DFT results

According to HSE06 hybrid DFT, MgCdTe2 (Amm2) has a calculated band gap of 2.18 eV.
At the TASK level, AlVHf2 (#123) (lattice parameters set to Hf2VIn values) (remark: doubtful: the cells may be in different spin or electronic states, so their differences needn't come from the stated change) shows a reflectance at 589 nm of 51.13 %, a refractive index at 589 nm of 4.198, an extinction coefficient at 589 nm of 2.710, a refractive index at 193 nm of 1.240 and an extinction coefficient at 193 nm of 2.096.
According to GGA-PBEsol, Ga4Zr3 (#71) ((001) biaxial strain, ε = -1%) has a volume of 18.0 Å³ per atom.
According to r2SCAN meta-GGA, WTaZr (#74) has a calculated band gap of 0.00 eV.
According to r2SCAN+SOC, Np2KTe6 (#71) ((001) in-plane biaxial strain of +3%, no out-of-plane cell relaxation) has a density of states within about 0.2 eV of the Fermi level of 0.609 states/eV per atom and a largest orbital moment on one atom, in size of 1.496 μB.
At the r2SCAN meta-GGA level, Zr3IrCoNiAl3 (P-62c) shows a density of 7.534 g/cm³, a mean distance to the nearest neighbour of 2.595 Å, a lattice constant a of 7.036 Å and a lattice constant c of 6.832 Å.
At the BLYP level, Ga6Pd2Ni2Ca (#38) shows a density of states within about 0.4 eV of the Fermi level of 0.376 states/eV per atom.
According to HSE12s, RhIrMn3Se8 (#8) (at 2 GPa) (remark: not the ground state) has a calculated band gap of 0.00 eV.